ωB97X-D3(BJ) predicts that gaseous TaCl4(OPh) (name: tetrachloro(phenoxo)tantalum) has a shortest center-to-ligand Ta-Cl distance of 2.279 Å, a longest centre–ligand distance r_max(Ta–Cl) of 2.329 Å, a distance between Ta and O of 1.858 Å, a smallest chlorine–tantalum–chlorine angle of 89 °, a ∠(Cl–Ta–Cl)_max of 121 ° and a θ_min(Cl–Ta–O) of 88 °.